Calculated properties

compound & space group & system & theory & remark & result \\
\hline
H⁺ dissociation from aqueous [SiO(OH)3]⁻ to form [SiO2(OH)2]²⁻ & - & - & ωB97M-V/SMD//B3LYP-D4 with 12 explicit outer waters & this method missed its lab check; the method's mean absolute error on like measurements is 1.6 log units & −log₁₀ K_a (T = 25 °C) 12.5; Δ_rG° at 25 °C 71.4 kJ/mol \\
ZrCl4 adsorbed on the hydroxylated bixbyite In2O3 (111) surface (3.4 bridging OH nm⁻²) & - & coverage 0.56 per nm², intact & r²SCAN+rVV10 & at best metastable, as a reacted form is lower in r2SCAN+rVV10; a bond of the surface opens & distortion energy of the surface on adsorption 2.88 eV; ΔE_def of the adsorbate 2.08 eV; E_int between the deformed adsorbate and surface -7.96 eV; nonlocal dispersion contribution to the adsorption energy -0.58 eV; change in zero-point energy upon adsorption 0.03 eV; highest harmonic wavenumber of the adsorbate 360 cm⁻¹ \\
isolated F adatom on Ni(111) & - & - & transition-state theory on RPBE & the same calculation in r2SCAN+rVV10 missed its lab check on barriers; only a scale, as the barrier is under 3 kT & per-path rate constant for hopping in the lowest-barrier direction at 250 °C 3.1e+11 s⁻¹; per-path rate constant for hopping in the lowest-barrier direction at 400 °C 5.3e+11 s⁻¹ \\
SiHBr3* on tetragonal MoSi2(110) (Mo/Si termination) & - & - & optB88-vdW//rev-vdW-DF2 & the same calculation in rev-vdW-DF2 missed its lab check on binding energies & free energy of adsorption with harmonic vibrational contributions at 200 °C and 10 Pa -1.12 eV; free energy of adsorption with harmonic vibrational contributions at 300 °C and 10 Pa -0.86 eV; free energy of adsorption with harmonic vibrational contributions at 400 °C and 10 Pa -0.60 eV \\
slab model of the orthorhombic Pca21 Hf0.5Zr0.5O2 (011) surface (free-standing, 8 cation layers) & - & polar axis c, Hf and Zr in alternate planes, in-plane lattice relaxed, with areas as cut, with 1 × (OH⁻ added on the positive face and H⁺ added on the negative face) per 37 Å² cell & one-shot HSE06 on r²SCAN+rVV10 orbitals and geometries & not checked against measurements; sensitive to the arrangement of H; the k-mesh can miss a band edge & IP of the P+ surface 7.88 eV; IP on the negative side of the polarization 6.88 eV; electron affinity of the positive polar surface 2.43 eV; EA (negative polar face) 1.43 eV; calculated band gap E_g (counting any surface states) 5.5 eV \\
Si2N2O & Cmc21 & F on O's site, charge -1, atom: Si with 1 F at 1.77 Å, 3 N at 1.79 to 1.94 Å and 1 Si at 2.46 Å, 1.2 Å from the defect & PBEsol ΔSCF on r²SCAN geometries & such values missed their lab check; the frozen core may make Si's shifts 10 to 20% too large & ΔE_B(Si 2p) relative to the perfect crystal -1.14 eV \\
clean (110) surface of molybdenum & - & F atom (bonded to Hf, and to Mo of the surface; one of 3 alike) of intact adsorbed HfF4, coverage 0.89 per nm² & PBEsol ΔSCF on r²SCAN+rVV10 geometries & its lab check passed, but had no case like this & Fermi-referenced F 1s XPS binding energy calibrated to a single measured peak 684.79 eV \\
CH3NC(CH2)NCH2 on Si-terminated RhSi(011) (MnP prototype, axes b < a < c) & - & - & rev-vdW-DF2 & this method missed its lab check & reaction energy to form it from the gases CH4, NH3 and H2 4.32 eV \\
Si(100)-(2×1), with one H on each dimer atom, then modified (H replaced by Cl: 5.1 per nm²) & - & recoil ejection of SiCl from the surface, kick along the outward normal to the group SiCl as a whole, which has 3 Si-Si bonds to the surface and whose Si lies 1.93 Å below the highest atom, 1.18 nm² cell at 0 K & HSE06 on r²SCAN geometries & the same calculation in r2SCAN missed its lab check on differences between elements' cohesive energies & energy required to fully detach neutral SiCl without re-optimisation of either fragment 6.30 eV \\
an O vacancy near the interface of amorphous HfO2 on amorphous Al2O3 & - & 1.7 Å into the amorphous HfO2 from interface 2, at a site bonded to 1 Al + 2 Hf, Fermi level at the VBM of amorphous HfO2, against O2 molecules & DFT-r2SCAN & one site in one model; not checked against measurements & formation energy (q = 0) 6.90 eV \\
N DB (two Si backbonds) + H near the Si3N4/Si(001) interface & - & 4.2 Å into the amorphous Si3N4 from interface 2 & DFT-r2SCAN & one site in one model; shallow levels aren't counted; a lower structure may be missing & single stable charge state over the full range of E_F in the Si gap 0.00 e \\
amorphous indium gallium zinc oxide (In:Ga:Zn = 1:2:1 in atomic ratio) with interstitial fluorine & - & Fermi level at the conduction band minimum, against ½F2 & HISS & a learned potential made the glass; not checked against measurements & standard deviation of the formation energy over sites, charge state -1 0.19 eV \\
one added water molecule (whole or as two hydroxyls) in amorphous In-Zn oxide (In:Zn = 1:5) & - & at a site beside a void where it rests at charge 0 as two hydroxyls, with O bonded to Zn at 1.98 Å, Zn at 2.01 Å, In at 2.25 Å, and O bonded to Zn at 1.98 Å, In at 2.24 Å & DFT-r2SCAN & a learned potential made the glass; not checked against measurements, and a related check on crystals missed; one site in one model & E(2 OH) − E(intact molecule) -0.85 eV \\
AlN(0001), with NH2 on three in four of the top Al atoms and NH3 on the rest & - & surface N atom (bonded to 2 H and Al, and to Mo of the adsorbate; accepting an H bond from N, donating 2 H bonds to N; 0.2 Å above the adsorbate-free surface's top heavy atom) beside intact adsorbed MoO2Cl2, coverage 1.00 per nm² & r²SCAN on r²SCAN+rVV10 geometries & the slab has an unscreened polarization field & Bader effective charge of nitrogen in the ground state -1.61 e; q_Bader(N) with the core hole (hole charge included) -1.44 e \\
a regular O atom near the interface of amorphous Al2O3 on amorphous InGaZn4O7 & - & 3.0 Å into the amorphous Al2O3 from interface 1, total charge +1, reaction: O-H → H on another O, sought towards the channel's middle & DFT-r2SCAN & one path at one site in one model; only H's modes are counted, with one too many at the saddle; not checked against measurements & zero-point energy correction to the forward activation energy, with hydrogen 0.001 eV; ZPE(TS) − ZPE(initial state), D isotope 0.001 eV; zero-point energy correction to the reverse barrier for hydrogen -0.002 eV; zero-point vibrational energy correction to the reverse activation barrier, deuterium isotope -0.002 eV; ZPE correction to the reaction energy (H) 0.004 eV; reaction ZPE change, products minus reactants, with D 0.003 eV \\
InGaZnO4 (amorphous, low density, 5.24 g/cm³) & - & O atom (bonded to 2 Ga and 1 Zn; 3.79 Å from the defect) at an O vacancy holding two H (charge +2; as one H on metal and a hydroxyl; the missing O was bonded to 2 In and 2 Zn; nearest metals In at 2.0 Å, In at 2.2 Å, Zn at 2.2 Å, Zn at 2.3 Å and Ga at 3.4 Å) & LAK on r²SCAN geometries & such values missed their lab check; a learned potential made the glass & ¹⁷O quadrupole coupling constant (C_Q) 4.35 MHz \\